Simulation summary

tetragonal Cs<sub>2</sub>CrF<sub>5</sub> (P4/mmm); MACE-MPA-0+D3(BJ) (machine-learned potential); volume per atom 23 A^3/atom